DFT results

Q: What does LDA give for the (001) facet of Ta-W-Mo compound TaW2Mo8 (C2/m, #12) (thickness t = 17.8 Å)?
A: The computed band gap is 0.00 eV.